Computed values

With G0W0@ωB97X-D3(BJ)//ωB97X-D3(BJ), we obtain for gaseous Bi(OMe)3 (name: trimethoxobismuth) (remark: not checked against measurements) a binding energy of occupied level 2, counted from the highest, with levels of like energy grouped of 10.8 eV, a binding energy of occupied level 3, counted from the highest, with levels of like energy grouped of 11.1 eV, a binding energy of occupied level 4, counted from the highest, with levels of like energy grouped of 12.9 eV, a binding energy of occupied level 5, counted from the highest, with levels of like energy grouped of 14.7 eV, a binding energy of occupied level 6, counted from the highest, with levels of like energy grouped of 14.8 eV and a binding energy of occupied level 7, counted from the highest, with levels of like energy grouped of 15.5 eV.
Calculations on gaseous Mg(OH)(OMe) (name: hydroxo(methoxo)magnesium) with G0W0@ωB97X-D3(BJ)//ωB97X-D3(BJ) (remark: not checked against measurements) yield a binding energy of occupied level 2, counted from the highest, with levels of like energy grouped of 11.1 eV, a binding energy of occupied level 3, counted from the highest, with levels of like energy grouped of 14.9 eV, a binding energy of occupied level 4, counted from the highest, with levels of like energy grouped of 14.9 eV, a binding energy of occupied level 5, counted from the highest, with levels of like energy grouped of 16.2 eV, a binding energy of occupied level 6, counted from the highest, with levels of like energy grouped of 21.5 eV and a binding energy of occupied level 7, counted from the highest, with levels of like energy grouped of 29.5 eV.
With G0W0@ωB97X-D3(BJ)//ωB97X-D3(BJ), we obtain for gaseous Al(SiH3)Cl2 (name: dichloro(silyl)aluminium) (remark: not checked against measurements) a binding energy of occupied level 2, counted from the highest, with levels of like energy grouped of 11.9 eV, a binding energy of occupied level 3, counted from the highest, with levels of like energy grouped of 12.2 eV, a binding energy of occupied level 4, counted from the highest, with levels of like energy grouped of 12.7 eV, a binding energy of occupied level 5, counted from the highest, with levels of like energy grouped of 13.0 eV, a binding energy of occupied level 6, counted from the highest, with levels of like energy grouped of 13.6 eV and a binding energy of occupied level 7, counted from the highest, with levels of like energy grouped of 15.2 eV.
With G0W0@ωB97X-D3(BJ)//ωB97X-D3(BJ), we obtain for gaseous AlH2(OMe) (name: dihydrido(methoxo)aluminium) (remark: not checked against measurements) a binding energy of occupied level 2, counted from the highest, with levels of like energy grouped of 11.1 eV, a binding energy of occupied level 3, counted from the highest, with levels of like energy grouped of 11.8 eV, a binding energy of occupied level 4, counted from the highest, with levels of like energy grouped of 13.6 eV, a binding energy of occupied level 5, counted from the highest, with levels of like energy grouped of 15.5 eV, a binding energy of occupied level 6, counted from the highest, with levels of like energy grouped of 15.6 eV and a binding energy of occupied level 7, counted from the highest, with levels of like energy grouped of 16.6 eV.